Ga on Hf's site near the interface of amorphous HfO2 on amorphous InGaZnO4, 0.6 Å into the amorphous HfO2 from interface 2, at a site bonded to 8 O | HSE06 (remark: one site in one model) | M_tot (spin) for charge state -1: 0.00 Bohr magnetons | d(Ga–O), shortest bond of the Ga atom, q = -1: 1.904 Å | IAO atomic charge of Ga for the defect in charge state -1: 1.02 e
clean α-Al₂O₃(0001) slab, F atom (in F3S; bonded to S; F-S 1.60 Å) of reacted SF4 (split into F3S (on O) and F (on Al)), θ = 0.73 nm⁻² | r2SCAN on r2SCAN+rVV10 geometries (remark: other products may be lower) | ground-state partial charge on F from Bader analysis: -0.65 e | Bader charge of F with the core hole (hole charge included): 0.06 e | extra electrons in the adsorbate's Bader volumes with the core hole relative to the ground state (overestimate of charge transfer): 0.31
rearranged NH₂/NH-functionalized a-Si₃N₄ surface, one impact of a neutral 5 eV Cl atom, incidence along the normal, b = 0.60 Å to H at height 0.7 Å above the top and b = 0.66 Å to N at the top, aimed 0.1 Å from the highest Si atom, slab at 0 K, depths referenced to the host's highest atom, positive below, negative above | r2SCAN molecular dynamics (remark: one trajectory, not a mean; a learned potential made the glass) | depth of the projectile at t = 1.3 fs: -3.66 Å | depth of the projectile at t = 13.3 fs: -3.01 Å | depth of the projectile at t = 25.3 fs: -2.37 Å | depth of the projectile at t = 39.2 fs: -1.75 Å | depth of the projectile at t = 58.4 fs: -1.15 Å | depth of the projectile at t = 80.2 fs: -0.60 Å
bare monoclinic ZrO2(-111), Cl atom (in Cl3Si; bonded to Si, and to Zr of the surface; Cl-Si 2.13 Å, Cl-surface Zr 3.11 Å) of the adsorbed product of the step SiCl3* → SiCl2* + Cl* (earlier: Si2Cl6 dissociates at its bond to SiCl3; SiCl3 = trichlorosilyl), coverage 0.75 per nm² | r2SCAN ΔSCF on r2SCAN+rVV10 geometries (remark: not checked against measurements; the product may have lower forms) | Cl 2p3/2 binding energy shift relative to Cl bonded to Si in gas-phase Si₂Cl₆: -2.69 eV | initial-state contribution to the Cl 2p3/2 core-level shift relative to Cl bonded to Si in gas-phase Si₂Cl₆: -1.30 eV | core-hole screening part of the Cl 2p3/2 CLS relative to Cl bonded to Si in an isolated Si₂Cl₆ molecule: -1.39 eV
vacancy-compensated, anion-doped Pca2₁ ZrO₂ with C on 1.56% of anion sites and 1.56% of O sites empty, mechanically free Zr₃₂CO₆₂ cell, single-domain switching, spacer layers turning polar and polar layers nonpolar | PBEsol (remark: the same calculation in r2SCAN+rVV10 missed its lab check; real films switch at far lower fields) | forward-switching intrinsic Ec, from the steepest gradient of the energy–polarization path: 6.5 MV/cm | theoretical intrinsic coercivity from the steepest slope of the polarization-reversal path, backward: 5.7 MV/cm
CHNH₂ adsorbed on the Al/Cu-terminated (001) surface of η2-CuAl, indexed with b < c < a | optB88-vdW//rev-vdW-DF2 (remark: the same calculation in rev-vdW-DF2 missed its lab check) | ΔEf (vs. CH₄(g), NH₃(g), H₂(g)): 0.73 eV
S-substituted N dangling bond (three Ga back-bonds) near the SiO₂/polar GaN interface, interface 2 (SiO₂ on N-polar GaN(000-1)), 1.1 Å into the GaN | HSE06 (remark: one site in one model; not checked against measurements) | passivation reaction energy (negative if exothermic) exchanging atoms with orthorhombic S8 and N2 molecules (Fermi level at mid-gap of GaN): -0.96 eV
clean (101)-oriented anatase-type TiO₂ surface, Al atom (bonded to 3 Cl, and to O of the surface) of intact adsorbed AlCl3, θ = 0.86 nm⁻² | r2SCAN+rVV10 | smallest bond length d(Al–Cl): 2.09 Å | maximum Al–Cl bond length: 2.19 Å | Al–O bond length to the surface: 1.77 Å | z − z(top heavy atom of the adsorbate-free surface): 1.6 Å